Computed values

- amorphous InGaZnO4 with a low mass density of 4.75 g cm⁻³, In atom (bonded to 4 O and 1 H; to 6 O without the defect; 1.91 Å from the defect) at an O vacancy holding one H (charge -1; as H on metal; the missing O was bonded to 1 In and 3 Zn; nearest metals Zn at 1.7 Å, In at 2.0 Å, Zn at 2.3 Å, Zn at 3.1 Å and Zn at 3.2 Å): DFT (r2SCAN) (remark: not checked against measurements; a learned potential made the glass; it may ionize in a larger cell; metals trap two of the electrons, and in HSE06 such forms are almost never as stable as charge +1; without the cell's charged background, about 0.2 eV higher per unit of positive charge; with the core hole its sign may differ) In 1s binding energy shift without final-state effects, relative to the In average in the defect-free film 0.55 eV, initial-state In 1s core-level binding energy shift relative to the same atom in the defect-free structure 0.27 eV